Simulation summary

α-cristobalite SiO2(101) with 4.9 Q³ silanols/nm², N atom (in Cl2H2NZr; bonded to 2 H and Zr; accepting an H bond from O) of the adsorbed product of the step O-ZrCl3* + NH3 → O-ZrCl2(NH2)* + HCl (earlier: ZrCl4 binds at O-H and loses Cl as HCl), surface concentration Γ = 0.61 nm⁻²; PBEsol ΔSCF on r²SCAN+rVV10 geometries (remark: not checked against measurements; the product may have lower forms); shift in N 1s core ionisation energy relative to nitrogen attached to 3 H in NH3 gas: -1.63 eV
Si30C10O55H30 model of organosilicate glass (SiCOH) with a methyl-to-silicon ratio of 1:3, reaction Si-O + HF → Si-F + H-O of one molecule with one Si-O bond, reactant geometry with the molecule by one typical bond, r(Si–O) = 1.61 Å, θ(Si–O–Si) = 132°, CN(attacked Si) = 4 O, CN(leaving O) = 2 Si; r²SCAN+rVV10 (remark: the glass is a bond-switching model); interatomic distance from the attacked Si center to the leaving-group O: 1.61 Å; Si–F distance (attacked atom to the molecule's F): 3.67 Å; distance d(F–H) between the molecule's F and the H being transferred: 0.95 Å; d(O_leaving–H_transferred): 3.78 Å
Ag⁻ formation from gaseous Ag(PH3) by electron attachment with loss of neutral PH3; ωB97M-V//ωB97X-D3(BJ) (remark: not checked against measurements); thermochemical threshold at 0 K: -0.92 eV
single gas-phase pair of neutral Rh and I atoms, lowest-lying state found, unrestricted orbitals; scalar-relativistic r²SCAN (remark: spin-contaminated, so the true ground state's may differ); net unpaired electron count at an internuclear distance of 0.5 Å: 0.00
gaseous Ru(allyl)(CO), name: (allyl)(carbonyl)ruthenium; ωB97M-V without VV10//ωB97X-D3(BJ) (remark: not checked against measurements); mean static electronic polarizability volume α′: 13.2 Å^3
baddeleyite-type hafnium dioxide, C at an interstitial site, charge +1, C1 symmetry, local vibrational mode: the highest of 2; DFT (r2SCAN); kinetic energy distribution (KED) fraction for the C atom in the defect: 0.70; mode kinetic energy fraction on O at 1.42 Å from the defect's C: 0.17; mode kinetic energy fraction on O at 1.43 Å from the defect's C: 0.13
the aqueous cleavage of the Ge-O bond of Ge(OH)2F-OGe(OH)3 (a cluster model of GeO2) by OH⁻, 3 further explicit waters, etchant at 1 mol/L, associative path; ωB97M-V/C-PCM//B3LYP-D4 (remark: this method missed its lab check); ΔG‡(25 °C, largest rise from reactants or any earlier minimum): 60.6 kJ mol⁻¹; log₁₀(k_TST/s⁻¹) per bond (25 °C, [etchant] = 1 M): 2.2
TiC (titanium monocarbide) in Fm-3m, Ti-site Pt, chemical potentials bounded by the elemental phases or spontaneous vacancy formation, competing compounds not considered; DFT (r2SCAN) (remark: not checked against measurements); E_sol(Pt), Ti-rich, μ_Pt = E_bulk(Pt): 3.42 eV; E_sol(Pt), C-rich, μ_Pt = E_bulk(Pt): 2.62 eV